DFT results

* tetragonal PuPoO4 (No. 141): r²SCAN Pu-projected spin moment magnitude from a calculation with spin-orbit coupling 3.46 Bohr magnetons